First-principles data

Compound & Space group & Method & Remark & Result \\
\hline
NaLiSe & F-43m, cubic & DFT-HSE06 & - & electron effective mass m* 0.27 m0 \\
MgZn2Al2O6 & R3m & r²SCAN+D3(BJ) & - & reciprocal of the direction-averaged inverse hole effective mass 1.215 m0 \\
zinc(II) bromide & P-3m1, trigonal & rVV10 & without LO-TO splitting & highest-frequency Γ mode without LO–TO splitting 183 cm^-1 \\
ordered CdSe0.125Te0.875 & P-42m, tetragonal & PET-MAD-S 1.6 (machine-learned potential) & - & lowest optical-branch frequency at the BZ center (negative for an imaginary mode) 29.35 cm^-1 \\
Mg6In2N & Fm-3m, cubic & WC & - & density of electronic states g(E) within roughly 0.2 eV on either side of the Fermi level 0.448 states/eV per atom \\
CaPb2MoO6 & C2/m, monoclinic & DFT-r2SCAN & - & computed minimum direct band gap 1.994 eV \\
Cd3In2GaP3Se3 & Cm, monoclinic & DFT-r2SCAN & - & formation enthalpy -0.55 eV atom⁻¹ \\
LaYCu2S4 & P-3m1, trigonal & DFT-PBEsol & - & volume 26.8 Å^3/atom \\
ordered Mg0.25Cd0.25Zn0.5O & P3m1, trigonal & DFT-PBEsol & - & elastic stiffness constant C13 97.43 GPa; elastic stiffness constant C33 192.2 GPa; elastic stiffness constant C44 24.87 GPa; ν (Hill average) 0.383; longitudinal acoustic velocity (polycrystalline average) 5.548 km/s; S-wave velocity of the polycrystalline material 2.416 km/s \\
In5N4P & R3m, rhombohedral & DFT-r2SCAN & - & lowest optical-branch frequency at the BZ center (negative for an imaginary mode) 39.18 cm^-1 \\
Sn4CdSTe4 & R3m, rhombohedral & PET-OMat-S (machine-learned potential) & - & formation enthalpy -0.31 eV atom⁻¹ \\
Hf2RuCu & P4/mmm, tetragonal & PET-OMat-S (machine-learned potential) & - & G_VRH 61.70 GPa; Young's modulus (Voigt–Reuss–Hill average) 163.3 GPa; elastic stiffness constant C11 251.6 GPa; elastic stiffness constant C12 105.0 GPa; elastic stiffness constant C13 120.6 GPa; elastic stiffness constant C33 199.2 GPa \\